{"compound": "SnGe2Si2", "space_group": "Cm", "method": "PBEsol", "mean atomic volume [Å^3/atom]": 24}
{"compound": "TaScO4", "space_group": "P-4m2, No. 115", "method": "r2SCAN", "mean atomic volume [Å^3/atom]": 11}
{"compound": "InKClBr", "space_group": "P4mm, No. 99", "system": "biaxial ε_∥ = -1%, (100) plane", "method": "PBEsol", "mean atomic volume [Å^3/atom]": 28}
{"compound": "W2MoSi6", "space_group": "C222", "system": "-1.5% uniaxial strain along [001]", "method": "optB88-vdW", "mean atomic volume [Å^3/atom]": 14}
{"compound": "In3PAs2", "space_group": "P3m1", "method": "PBEsol", "mean atomic volume [Å^3/atom]": 27}
{"compound": "FePd", "space_group": "Pm-3m", "method": "LDA", "remark": "not the ground state", "mean atomic volume [Å^3/atom]": 13}
{"compound": "TaHf2CN2", "space_group": "Pm, No. 6", "method": "PET-MAD-S 1.6 (machine-learned potential)", "mean atomic volume [Å^3/atom]": 12}
{"compound": "CdHgTe2", "space_group": "R3m, No. 160", "method": "LDA", "mean atomic volume [Å^3/atom]": 34}